Simulation summary

Q: What does EAM (force field) give for Co5Pd [P-3m1, trigonal] (remark: without LO-TO splitting)?
A: The highest-frequency Γ mode without LO–TO splitting is 306 1/cm.

Q: What does PET-MAD-S 1.6 (machine-learned potential) give for Pd7Au [Fm-3m, cubic] (remark: without LO-TO splitting)?
A: The highest-frequency Γ mode without LO–TO splitting is 209 1/cm.

Task: estimate the PET-OMat-S (machine-learned potential) result for NbCo3B2 [P6/mmm] (remark: without LO-TO splitting).
Answer: highest-frequency Γ mode without LO–TO splitting 722 1/cm

Q: What does MACE-MPA-0 (machine-learned potential) give for MnCoNi4 [Pmmm] (remark: without LO-TO splitting)?
A: The highest-frequency Γ mode without LO–TO splitting is 238 1/cm.

Q: What does MACE-MPA-0 (machine-learned potential) give for Sm2Cu2In [Cmmm, orthorhombic] (remark: without LO-TO splitting)?
A: The highest-frequency Γ mode without LO–TO splitting is 163 1/cm.

Q: What does PET-OMAD-S (machine-learned potential) give for BaAuGa2 [Cmcm, orthorhombic] (remark: without LO-TO splitting)?
A: The highest-frequency Γ mode without LO–TO splitting is 177 1/cm.

Q: What does MACE-MPA-0 (machine-learned potential) give for Ba3SrGe2O8 [Amm2] (remark: without LO-TO splitting)?
A: The highest-frequency Γ mode without LO–TO splitting is 608 1/cm.

Task: estimate the r²SCAN result for Pu4LaCo3 [I4/mcm, tetragonal] (remark: doubtful; without LO-TO splitting).
Answer: highest-frequency Γ mode without LO–TO splitting 155 1/cm

Q: What does PET-OMAD-S (machine-learned potential) give for K2CaPbBr6 [Fm-3m] (remark: without LO-TO splitting)?
A: The highest-frequency Γ mode without LO–TO splitting is 204 1/cm.

Q: What does PBEsol give for Eu2MnH6 [P-3m1, trigonal] (remark: without LO-TO splitting)?
A: The highest-frequency Γ mode without LO–TO splitting is 1554 1/cm.

Task: estimate the PET-MAD-S 1.6 (machine-learned potential) result for In2AlGa5P6Bi2 [Pm] (remark: without LO-TO splitting).
Answer: highest-frequency Γ mode without LO–TO splitting 434 1/cm

Task: estimate the MACE-MPA-0 (machine-learned potential) result for Cr2Co2C [R-3m, rhombohedral] (remark: without LO-TO splitting).
Answer: highest-frequency Γ mode without LO–TO splitting 570 1/cm

Q: What does PET-OMat-S (machine-learned potential) give for Pb2VO4 [I4/mmm] (remark: without LO-TO splitting)?
A: The highest-frequency Γ mode without LO–TO splitting is 536 1/cm.

Task: estimate the PBEsol result for Pd7Al [Fm-3m, cubic] (remark: without LO-TO splitting).
Answer: highest-frequency Γ mode without LO–TO splitting 252 1/cm

Task: estimate the PBEsol result for NbRuIrCu [Pmmm, orthorhombic] (remark: without LO-TO splitting).
Answer: highest-frequency Γ mode without LO–TO splitting 228 1/cm

Q: What does PET-OMAD-S (machine-learned potential) give for Zn4S2SeTe [Pm, monoclinic] (remark: without LO-TO splitting)?
A: The highest-frequency Γ mode without LO–TO splitting is 306 1/cm.

Q: What does EAM (force field) give for Co2NiCu2 [R-3m, rhombohedral] (remark: without LO-TO splitting)?
A: The highest-frequency Γ mode without LO–TO splitting is 300 1/cm.

Task: estimate the r²SCAN result for CuZr [Pm-3m, cubic] (remark: without LO-TO splitting).
Answer: highest-frequency Γ mode without LO–TO splitting 155 1/cm

Q: What does PET-MAD-S 1.6 (machine-learned potential) give for Ta2NbSe4 [Pm, monoclinic] (remark: without LO-TO splitting)?
A: The highest-frequency Γ mode without LO–TO splitting is 289 1/cm.

Task: estimate the r2SCAN+D3(BJ) result for C13H6F4O4Se [P2_12_12_1, orthorhombic] (remark: without LO-TO splitting).
Answer: highest-frequency Γ mode without LO–TO splitting 3247 1/cm

Task: estimate the HSE06 result for Sc2V3Rh [R-3m, rhombohedral] (remark: without LO-TO splitting).
Answer: highest-frequency Γ mode without LO–TO splitting 276 1/cm

Task: estimate the PET-OMat-S (machine-learned potential) result for MoRh3Co2 [P-6m2, hexagonal] (remark: without LO-TO splitting).
Answer: highest-frequency Γ mode without LO–TO splitting 247 1/cm

Task: estimate the SevenNet-l3i5 (machine-learned potential) result for HfZrSi2 [P4/mmm, tetragonal] (uniaxial [100] strain of +3%) (remark: without LO-TO splitting).
Answer: highest-frequency Γ mode without LO–TO splitting 374 1/cm

Q: What does MACE-MPA-0 (machine-learned potential) give for La2HfRh4Ge3 [P-4m2, tetragonal] (remark: without LO-TO splitting)?
A: The highest-frequency Γ mode without LO–TO splitting is 211 1/cm.